Calculated properties

Within HSE06+BSE, the lead aluminum tantalum oxide Pb2AlTaO6 (space group Fm-3m, No. 225) is found to have a refractive index at 589 nm with excitons of 2.705.

Within HSE06+BSE, AlGaN2 (space group Pmn21) is found to have a refractive index at 589 nm with excitons of 2.313.